wurtzite AlN [P6$_{3}$mc, hexagonal], Al$_{N}$, lowest-energy structure taken separately for each charge
functional: DD-r2SCAN
remark: not checked against measurements
(+1/0) CTL above the VBM: 4.15 eV
dε(+1/0)/dP, referenced to the VBM: 14 meV/GPa
pressure derivative of the (+1/0) level depth below the conduction-band minimum: 30 meV/GPa